Calculations on the YPtSb (110)/CaF2 (110) interface with r2SCAN+rVV10 yield an ideal work of separation of 0.910 J/m2, a shortest nearest-neighbour distance across the interface of 2.20 Å and an interface dipole potential step ΔV of 1.43 eV. Calculations on Fm-3m Au(111) on I-42m Cu2HgGeS4(110) with r2SCAN+rVV10 with HSE06 band edges (remark: this method failed a lab check: a barrier's change between two metals on one substrate) yield an n-SBH of 0.618 eV and a p-SBH of 0.465 eV. With r2SCAN+rVV10, we obtain for the Ni3Si (110)/Fe3Al2Si4 (010) interface an ideal work of separation of 4.79 J/m2, a shortest nearest-neighbour distance across the interface of 2.30 Å and a Φ(film) − Φ(substrate) of 0.116 eV. Calculations on Ca3V2O8 (100) with a Cr3C2 (001) overlayer with r2SCAN+rVV10 with HSE06 band edges (remark: this method failed a lab check: a barrier's change between two metals on one substrate) yield an n-SBH of 0.645 eV and a p-SBH of 4.36 eV.